SnIn3Sr3Ge2H3 (R3) was studied in rSCAN (remark: doubtful: it includes the strain energy of another functional's geometry), where its energy of mixing ΔE_mix (reference states: SrInGeH and SrInSnH, both in space group P3m1) equals 2.652 meV atom⁻¹.